First-principles data

## β-PbF₂ (111) surface, reaction Pb* + 2 F* + TMEDA(g) → Pb vacancy + PbF2(TMEDA)(g) (TMEDA = tetramethylethylenediamine) at a top Pb atom (originally bonded to 7 F), 1.35 nm^2 surface supercell
RPBE//r²SCAN+rVV10 results
remark: not checked against measurements; the vacancy's form may be peculiar to r2SCAN+rVV10
overall reaction energy per atom removed: 2.22 eV

## amorphous Si2N2O with 1.7 NH2, 3.4 OH and 3.4 NH per nm², etch step (*NH)2(*O)Si(OH) + HF(g) + HF(g) → (*NH)2(*O)SiF + HF(g) + H2O(g) (HF replacing OH, with a second HF as the proton's relay), at the Si that starts bonded to O at 1.62, O at 1.66, N at 1.70 and N at 1.73 Å, whose 1.62 Å bond breaks, 1.18 nm² cell
r²SCAN+rVV10 results
remark: not checked against measurements; its edge-sharing tetrahedra may be unusually reactive; one patch of a glass that a learned potential made; one site of one small amorphous model; the surface is metastable, as it has a lower form
reaction energy (from the separated reactants to the separated products): -0.28 eV
reaction energy (from the separated reactants to the adsorbed products, before desorption): -1.16 eV
desorption energy of both gaseous products: 0.88 eV

## IrAl [Pm-3m], vacancy-assisted Y migration, on the Al sublattice, in a pair with one Al vacancy
RPBE on r²SCAN geometries results
remark: not checked against measurements
solute-vacancy binding energy (positive if they attract): 0.03 eV

## amorphous Ga-Zn mixed oxide with a molar Ga-to-Zn ratio of 2:1, O atom (neighbours Ga at 1.87 Å (which has 4 O), Ga at 1.87 Å (4 O), Ga at 2.07 Å (3 O); 3.14 Å from the defect) at an O vacancy (charge 0; the missing O was bonded to 3 Ga; nearest metals Ga at 1.4 Å, Ga at 1.5 Å, Ga at 2.8 Å, Ga at 3.4 Å and Ga at 3.6 Å), broadening = 1 eV, energy calibrated to expt. ZnO peak
r²SCAN with half a core hole results
remark: such values missed their lab check; a learned potential made the glass; includes a lasting rearrangement of the glass
onset of the O K-edge absorption (where the cross-section reaches 0.25 Mb): 532.57 eV
centroid of the O K-edge absorption (over 528 to 548 eV): 538.75 eV
peak energy of the O K-edge absorption (the only peak): 535.3 eV

## SiHCl₃ adsorbed on Si-terminated IrSi(011) (axes b < a < c) carrying 19.1 preadsorbed Ir per nm², cell cross-section 1.57 nm^2
RPBE//rev-vdW-DF2 results
remark: the same calculation in rev-vdW-DF2 missed its lab check on clean surfaces; the surface itself rearranges; it may split as it lands; it binds differently on the clean surface
change in adsorption energy from the clean surface (positive if weaker): -0.06 eV

## zircon-type ZrSiO₄, Sr atom occupying a Si lattice site (Sr_Si)
DFT (r2SCAN) results
remark: this charge state isn't settled
distance from the Sr atom to its nearest neighbour, O (charge +4): 2.36 Å
displacement of the Sr atom from the lattice site (charge +4): 1.06 Å
distance from the Sr atom to its nearest neighbour, O (charge +3): 2.32 Å
displacement of the Sr atom from the lattice site (charge +3): 0.96 Å
distance from the Sr atom to its nearest neighbour, O (charge +2): 2.26 Å
displacement of the Sr atom from the lattice site (charge +2): 1.00 Å

## TiB2 [P6/mmm], Ta migration by the vacancy mechanism, on Ti's site, paired with a vacancy of Ti
optB86b-vdW on r²SCAN geometries results
remark: not checked against measurements; activation energies built on it missed their lab check
migration barrier (within the (001) plane): 7.49 eV
upper bound on the migration barrier (in all three dimensions): 10.63 eV
top of the highest hop in which the guest moves (above the lowest guest-vacancy pair): 7.49 eV

## heavily lead-doped β-Ga₂O₃ (C2/m) with dopants occupying 4.17% of the gallium sites (1.6×10²¹ atoms/cm³), r2SCAN cell dimensions of the dopant-free crystal, periodic neutral dopants on 6-coordinate sites with O ligands, local point group m, spin-orbit effects excluded
LAK on r²SCAN geometries results
remark: not checked against measurements; another form is close in energy, and other methods may prefer it
calculated mean energy of the majority-spin Pb s level in the gap (above the valence band edge): 2.29 eV
calculated bottom of the majority-spin Pb s level in the gap (above the valence band edge): 2.05 eV
calculated top of the majority-spin Pb s level in the gap (above the valence band edge): 2.37 eV
filling of the majority-spin Pb s level in the gap: 100 %
share on Pb of the majority-spin Pb s level in the gap: 38 %

## gas-phase reaction Al(C₂H₅)₂F + HF → Al(C₂H₅)F₂ + C₂H₆
CCSD(T)//ωB97X-D3(BJ) results
remark: the same calculation in ωB97M-V missed its lab check on activation energies
activation enthalpy at 298 K (from separated reactants, singlet path): -21.5 kJ/mol

## reaction (CH3)2NNH2* → N(CH3)2* + NH2* on Ir(111) precovered with 1.9 (MeCp) per nm², cell cross-section 1.61 nm^2
rev-vdW-DF2 results
N-N distance in the transition state (breaking bond): 1.83 Å
magnitude of the transition state's imaginary frequency (rigid slab): 344 cm-1
net Bader charge on the adsorbate in the transition state: 0.04 e
zero-point correction to the forward barrier: -0.06 eV

## a-InGaZnO (In:Ga:Zn = 1:1:4), O atom (bonded to 2 In and 2 Zn; 3.44 Å from the defect) at an O vacancy (charge +2; the missing O was bonded to 1 In and 3 Zn; nearest metals Zn at 1.8 Å, Zn at 2.0 Å, Zn at 2.2 Å, In at 2.4 Å and Ga at 3.5 Å)
DFT (r2SCAN) results
remark: such values missed their lab check; a learned potential made the glass
quadrupole coupling C_Q of ¹⁷O: -1.90 MHz
field-gradient asymmetry η: 0.77

## α-quartz SiO₂ [P3₂21], Hf atom occupying a Si lattice site complexed with a Hf atom occupying a Si lattice site (Hf_Si–Hf_Si), lowest formation energy configuration for each q
hybrid DFT (HSE06) results
remark: the pair may not be bound; depends on the cell's size; not checked against measurements
pressure coefficient of the transition level's height above the valence band (+1/0): 153 meV/GPa
pressure coefficient of the transition level's depth below the conduction band (+1/0): -48 meV/GPa

## amorphous In-Ga oxide (In:Ga = 2:1), O atom (bonded to 3 In and 1 Ga; 2.36 Å from the defect) at an O vacancy holding two H (charge +2; as one H on metal and a hydroxyl; the missing O was bonded to 2 In and 1 Ga; nearest metals Ga at 1.9 Å, In at 2.2 Å, In at 2.2 Å, In at 3.4 Å and In at 3.7 Å)
DFT (r2SCAN) results
remark: not checked against measurements; a learned potential made the glass; without the cell's charged background, about 0.2 eV higher per unit of positive charge; with the core hole its sign may differ
initial-state O 1s binding-energy shift (relative to its element's mean in the defect-free film): 0.31 eV
initial-state O 1s binding-energy shift (relative to the same atom without the defect): 0.34 eV

## single Rh impurity atom in a bond-switched amorphous SiO₂ network at ordinary density, charge state q = 0, lowest-energy site per supercell, averaged over supercells
PBEsol on r²SCAN geometries results
remark: not checked against measurements; the glass is a bond-switching model
solution energy (against bulk Rh): 4.25 eV
solution energy (against a free Rh atom): -2.43 eV

## a-InGaZnO (In:Ga:Zn = 2:1:2), O atom (bonded to 1 In and 2 Zn; 2.99 Å from the defect) at an O vacancy (charge 0; the missing O was bonded to 2 In and 1 Zn; nearest metals In at 1.9 Å, Zn at 2.3 Å, Zn at 2.6 Å, In at 2.7 Å and Zn at 3.2 Å)
DFT (r2SCAN) results
remark: not checked against measurements; a learned potential made the glass; it may ionize in a larger cell; with the core hole its sign may differ
initial-state O 1s binding-energy shift (relative to its element's mean in the defect-free film): 0.21 eV
initial-state O 1s binding-energy shift (relative to the same atom without the defect): -0.03 eV

## Ru [P63/mmc], S trapped at a vacancy, vacancies in equilibrium, under 1 bar each of H2S and H2, if no compound forms
RPBE on rescaled r²SCAN geometries results
remark: not checked against measurements
log10 of the solubility in S atoms per host atom (100 °C): -30.5
log10 of the solubility in S atoms per host atom (400 °C): -17.4
log10 of the solubility in S atoms per host atom (800 °C): -11.2

## amorphous In-Ga-Zn oxide (In:Ga:Zn = 2:1:3), Zn atom (bonded to 4 O; 3.94 Å from the defect) at an O vacancy (charge 0; the missing O was bonded to 1 In, 1 Ga and 2 Zn; nearest metals Zn at 1.6 Å, Zn at 1.6 Å, In at 2.0 Å, Ga at 2.3 Å and Zn at 3.3 Å)
DFT (r2SCAN) results
remark: such values missed their lab check; a learned potential made the glass
quadrupole coupling C_Q of ⁶⁷Zn: 21.9 MHz
field-gradient asymmetry η: 0.32

## amorphous HfO2 with 6.7 F per nm², N atom (bonded to 3 H, and to Hf of the surface; donating an H bond to F) of intact adsorbed NH3, coverage 0.84 per nm²
PBEsol ΔSCF on r²SCAN+rVV10 geometries results
remark: not checked against measurements; one small patch, and a learned potential made the glass; the surface is metastable, as it has a lower form; a bond of the surface opens
core-level N 1s binding-energy shift (relative to N bonded to 3 H in gaseous NH3): 0.78 eV

## Pt [Fm-3m], Y on Pt's site at the coherent twin boundary on (111)
DFT (r2SCAN) results
remark: this method missed its lab check
change in the fault energy per 1% of sites (estimated for a dilute random solution): -9.3 mJ/m²

## MoP [P-6m2], vacancy-assisted Ti migration, on the Mo sublattice, in a pair with one Mo vacancy
optB86b-vdW on r²SCAN geometries results
remark: not checked against measurements; a structure wasn't relaxed in its final electronic state; a saddle isn't fully relaxed; activation energies built on it missed their lab check
migration barrier (within the (001) plane): 3.98 eV
upper bound on the migration barrier (in all three dimensions): 5.39 eV
top of the highest hop in which the guest moves (above the lowest guest-vacancy pair): 2.96 eV

## a-InGaZnO (In:Ga:Zn = 5:1:3), In atom (neighbours O at 2.07, 2.09, 2.11, 2.20 and 2.23 Å; nearest metal In at 3.21 Å; 5.32 Å from the defect) at an O vacancy holding one H (charge 0; as H on metal; the missing O was bonded to 2 In and 2 Zn; nearest metals Zn at 2.0 Å, In at 2.1 Å, In at 2.1 Å, Zn at 3.2 Å and Zn at 3.5 Å)
DFT (r2SCAN) results
remark: not checked against measurements; a learned potential made the glass; it may ionize in a larger cell; this method's Ga and In couplings were 30 to 70% too small in two measured radicals; the isotropic part lacks core polarization; this form is never the stable one in HSE06
isotropic ¹¹⁵In hyperfine coupling: 91.0 MHz
principal ¹¹⁵In hyperfine value (smallest in size): 88.4 MHz
principal ¹¹⁵In hyperfine value (middle in size): 88.9 MHz
principal ¹¹⁵In hyperfine value (largest in size): 95.7 MHz

## Ia-3 In₂O₃ with 4.8×10²⁰ Hf atoms/cm³ occupying 1.56% of the In positions, periodically repeated neutral dopants, site with 6 O neighbors and point symmetry 2, r2SCAN lattice constants of the pristine host, no SOC
TASK on r²SCAN geometries results
remark: not checked against measurements; another form is close in energy, and other methods may prefer it
Fermi level above the conduction band edge (undoped host with as many electrons in jellium): 0.761 eV

## a-InGaZnO (In:Ga:Zn = 5:1:6), O atom (bonded to 2 In and 1 Zn; 2.92 Å from the defect) at an O vacancy (charge +2; the missing O was bonded to 2 In and 1 Ga; nearest metals Ga at 1.8 Å, In at 2.4 Å, In at 2.6 Å, Zn at 3.2 Å and In at 3.5 Å)
HSE06 on r²SCAN geometries results
remark: such values missed their lab check; a learned potential made the glass
quadrupole coupling C_Q of ¹⁷O: 4.31 MHz

## OH⁻-mediated Si–Ge bond scission in the SiGe model cluster SiH₂F-GeH₃ in water, with 3 extra explicit water molecules and 1 M etchant, via an associative route
ωB97M-V/SMD//B3LYP-D4 results
remark: this method missed its lab check; rough, as its top isn't a saddle; ωB97M-V's barriers for Ge and SiGe are far above those from measured etch rates
gas-phase electronic part of the Gibbs energy barrier at 25 °C: -38.5 kJ/mol
continuum solvation part of the Gibbs energy barrier at 25 °C: 14.8 kJ/mol
zero-point part of the Gibbs energy barrier at 25 °C: 5.3 kJ/mol
thermal enthalpy part of the Gibbs energy barrier at 25 °C: 1.2 kJ/mol